Simulation summary

r2SCAN+rVV10 predicts that monolayer BiOI on TiS2 has an unrelaxed work of separation W_sep of 0.231 J/m^2, an interfacial separation d_int of 3.463 Å, a contact work function of 5.974 eV and a shift of the vacuum level caused by the 2D overlayer of -0.187 eV.

r²SCAN gives a-Al0.6Si0.4O1.7 on a 4H-SiC substrate (remark: a learned potential made the glass) a mass density of the insulator of 2.423 g/cm3 and an electronic contribution to the insulator's dielectric constant of 2.313.

r²SCAN gives the a-HfO2/crystalline W3Ta interface (remark: a learned potential made the glass) a work function Φ of the detached electrode of 4.011 eV and an unrelaxed work of separation of 3.582 J/m^2.

r2SCAN+rVV10 gives a tetragonal Nb4O5 (100)/cubic CoGa (110) junction a work of separation W_sep of 3.33 J/m^2, a shortest interfacial contact distance of 2.04 Å and a ΔΦ (Nb4O5 relative to CoGa) of -1.22 eV.

r2SCAN+rVV10 predicts that a cubic ZrO2 (110) (distorted by relaxation)/fcc Au (110) junction (remark: an idealized interface; this method failed its lab check) has a frozen-ion inverse interfacial capacitance of 1.8 m²/F and an interface contribution to EOT (frozen ions) of 0.6 Å.

r2SCAN+rVV10 with HSE06 band edges gives trigonal Ge2Sb2Te5 (0001)/trigonal PtS2 (0001) a valence band offset E_v(Ge2Sb2Te5) − E_v(PtS2) of 0.79 eV and a conduction band offset E_c(Ge2Sb2Te5) − E_c(PtS2) of -0.08 eV.

dielectric-dependent PBE0 predicts that amorphous Al0.9Nb0.1O1.6 on monolayer MoS2 (remark: a learned potential made the glass; this method failed its lab check) has a theoretical E_g of the dielectric of 6.923 eV.

r2SCAN with HSE06 band edges predicts that 3C-SiC (001) contacted by CaSn3 (remark: this method failed its lab check) has an E_c − E_F at the interface of 0.24 eV and an E_F − E_v at the interface of 1.98 eV.